Simulation summary

We ran rev-vdW-DF2 on AgLi2Ge in Fm-3m and found that its density of states within about 0.2 eV of the Fermi energy is 0.296 states/eV per atom and its average Fermi velocity is 9.970 10⁵ m/s.
We ran r2SCAN on the (110) surface of B2 TiRu in Pm-3m (10.9 Å film) and found that its density of states within about 0.2 eV of the Fermi energy is 0.640 states/eV per atom.
We ran PBE on the trirutile Fe2TeO6(001) surface (13.4 Å slab) (remark: not the ground state; doubtful) and found that its density of states within about 0.2 eV of the Fermi energy is 0.253 states/eV per atom and its spin polarization near the Fermi level is -40.17 %.
We ran PBEsol+D3(BJ) on the Cu3Li(100) surface in I4/mmm (9.1 Å slab) (remark: doubtful) and found that its density of states within about 0.2 eV of the Fermi energy is 0.273 states/eV per atom.